Simulation summary

At the DFT-PBEsol level, Hf1 Si4 V2 Zr1 (Pmm2, #25) shows a N(E) within ~0.2 eV of EF of 0.499 states/eV per atom.
At the r²SCAN+D3(BJ) level, InPS2Te2 (C2) (-2% biaxial strain in the (001) plane) (remark: doubtful) shows a harmonic average of the effective mass of holes over crystal directions of 0.691 m_0.
At the SevenNet-0 (machine-learned potential) level, Hf1 O8 Si3 (C2, #5) shows an average volume per atom of 18.9 Å³/atom.
At the PET-MAD-S 1.6 (machine-learned potential) level, N4 Nb2 Ta1 Ti1 (P3m1, #156) ((0001) biaxial strain, ε = -3%) shows an average volume per atom of 9.8 Å³/atom.